DFT results

RuCoNi2Al5 (Pmm2) by PBE -> net spin moment 0.24 μB/atom
Bi2CoNiO6 (P4mm), -2% uniaxial strain along [001] by rev-vdW-DF2 -> net spin moment 0.14 μB/atom
Cs3Co2NiF9 (Cm) by r2SCAN -> net spin moment 0.13 μB/atom
Ba2ZrVS6 (P-3m1), on the lattice of Sr2ZrVS6 by PBE -> net spin moment 0.06 μB/atom
CoFe (Cmmm), -0.5% uniaxial strain along [001] by SCAN -> net spin moment 2.32 μB/atom; vs expt.: unstrained CoFe (CsCl type (B2), Pm-3m): saturation moment per atom = 2.35 μB (atomically ordered)
CoCu2Ni (Cm), on the lattice of CoPt2Ni by PBEsol -> net spin moment 0.57 μB/atom
CeB3C3 (R3m), +3% biaxial strain in the (0001) plane, other dimensions held by PBEsol -> net spin moment 0.06 μB/atom
Bi2CoAlO6 (P4/mmm) by PBE -> net spin moment 0.06 μB/atom